DFT results

Q: What does r2SCAN+rVV10 give for Na3TlI4 in I4/mmm?
A: The net magnetic moment is 0.00 μB per atom.

Task: estimate the r2SCAN result for spinel MgIn2O4.
Answer: net magnetic moment 0.00 μB per atom